{"compound": "amorphous Sb46Te54", "method": "r2SCAN with HSE06's shift", "remark": "a learned potential made the glass; this method failed a lab check: Tauc gap, between like materials", "calculated Tauc gap [eV]": 0.558}
{"compound": "amorphous hafnium aluminum oxynitride (Hf₀.₅₉Al₀.₄₁O₁.₁₉₇N₀.₃₉₉)", "method": "r2SCAN with HSE06's shift", "remark": "a learned potential made the glass", "calculated Tauc gap [eV]": 4.12, "index of refraction at 633 nm": 2.095}
{"compound": "amorphous Y51Si49 oxynitride with 12% N", "method": "r2SCAN with HSE06's shift", "remark": "a learned potential made the glass", "calculated Tauc gap [eV]": 5.36, "index of refraction at 633 nm": 1.832}
{"compound": "amorphous Zr90Ba10 oxynitride with 40% N", "method": "r2SCAN with HSE06's shift", "remark": "a learned potential made the glass", "calculated Tauc gap [eV]": 3.26, "index of refraction at 633 nm": 2.469}
{"compound": "a-Te₀.₆₇Ge₀.₁₇S₀.₁₆", "method": "r2SCAN with HSE06's shift", "remark": "a learned potential made the glass; this method failed a lab check: Tauc gap, between like materials", "calculated Tauc gap [eV]": 0.596}
{"compound": "a-Si₀.₈₈Ba₀.₀₆Ge₀.₀₆Ox", "method": "r2SCAN with HSE06's shift", "remark": "a learned potential made the glass", "calculated Tauc gap [eV]": 6.19, "index of refraction at 633 nm": 1.501}
{"compound": "amorphous Ge22Sb13Te65", "method": "r2SCAN with HSE06's shift", "remark": "a learned potential made the glass; this method failed a lab check: Tauc gap, between like materials", "calculated Tauc gap [eV]": 0.414}
{"compound": "amorphous silicon aluminum yttrium oxynitride (Si₀.₆₆Al₀.₂₂Y₀.₁₂O₀.₆₆₃N₀.₇₇₈)", "method": "r2SCAN with HSE06's shift", "remark": "a learned potential made the glass", "calculated Tauc gap [eV]": 4.66, "index of refraction at 633 nm": 1.897}
{"compound": "a-ZrSiTeOx (Zr:Si:Te = 32:17:51)", "method": "r2SCAN with HSE06's shift", "remark": "a learned potential made the glass", "calculated Tauc gap [eV]": 3.73, "index of refraction at 633 nm": 2.023}
{"compound": "amorphous Sb33Se67", "method": "r2SCAN with HSE06's shift", "remark": "a learned potential made the glass; this method failed a lab check: Tauc gap, between like materials", "calculated Tauc gap [eV]": 1.28}
{"compound": "amorphous Ge36Si14Se50", "method": "r2SCAN with HSE06's shift", "remark": "a learned potential made the glass; this method failed a lab check: Tauc gap, between like materials", "calculated Tauc gap [eV]": 1.09}
{"compound": "amorphous Hf74Sc26 oxide", "method": "r2SCAN with HSE06's shift", "remark": "a learned potential made the glass", "calculated Tauc gap [eV]": 5.48, "index of refraction at 633 nm": 2.087}
{"compound": "amorphous Y66Nb28Ti6 oxide", "method": "r2SCAN with HSE06's shift", "remark": "a learned potential made the glass", "calculated Tauc gap [eV]": 4.55, "index of refraction at 633 nm": 2.100}
{"compound": "a-Zr₀.₇₈Y₀.₂₂Ox", "method": "r2SCAN with HSE06's shift", "remark": "a learned potential made the glass", "calculated Tauc gap [eV]": 5.28, "index of refraction at 633 nm": 2.114}
{"compound": "a-In₀.₄₅Ge₀.₂₄Sn₀.₂₃W₀.₀₈Ox", "method": "r2SCAN with HSE06's shift", "remark": "a learned potential made the glass", "calculated Tauc gap [eV]": 2.93, "index of refraction at 633 nm": 1.995}
{"compound": "a-Ta₀.₈₁Sr₀.₁₂Mg₀.₀₇Ox", "method": "r2SCAN with HSE06's shift", "remark": "a learned potential made the glass", "calculated Tauc gap [eV]": 4.71, "index of refraction at 633 nm": 2.049}
{"compound": "a-Ti₀.₆₁Ta₀.₃₉Ox", "method": "r2SCAN with HSE06's shift", "remark": "a learned potential made the glass", "calculated Tauc gap [eV]": 4.15, "index of refraction at 633 nm": 2.294}
{"compound": "amorphous Ta80Y14Al6 oxide", "method": "r2SCAN with HSE06's shift", "remark": "a learned potential made the glass", "calculated Tauc gap [eV]": 4.71, "index of refraction at 633 nm": 2.075}
{"compound": "amorphous aluminum silicon boron oxynitride (Al₀.₅₃Si₀.₄B₀.₀₇O₁.₃₈₉N₀.₂₀₈)", "method": "r2SCAN with HSE06's shift", "remark": "a learned potential made the glass", "calculated Tauc gap [eV]": 5.89, "index of refraction at 633 nm": 1.659}
{"compound": "a-La₀.₈₄Zr₀.₁₆Ox", "method": "r2SCAN with HSE06's shift", "remark": "a learned potential made the glass", "calculated Tauc gap [eV]": 4.95, "index of refraction at 633 nm": 2.098}
{"compound": "a-Ta₀.₇₃Y₀.₂₇Ox", "method": "r2SCAN with HSE06's shift", "remark": "a learned potential made the glass", "calculated Tauc gap [eV]": 4.86, "index of refraction at 633 nm": 2.066}
{"compound": "a-Si₀.₈₂Al₀.₁₈Ox", "method": "r2SCAN with HSE06's shift", "remark": "a learned potential made the glass", "calculated Tauc gap [eV]": 7.11, "index of refraction at 633 nm": 1.476}
{"compound": "amorphous Hf36Zr28Y20Sc16 oxide", "method": "r2SCAN with HSE06's shift", "remark": "a learned potential made the glass", "calculated Tauc gap [eV]": 5.30, "index of refraction at 633 nm": 2.095}
{"compound": "a-Hf₀.₅₅Ti₀.₃Y₀.₁₅Ox", "method": "r2SCAN with HSE06's shift", "remark": "a learned potential made the glass", "calculated Tauc gap [eV]": 4.45, "index of refraction at 633 nm": 2.144}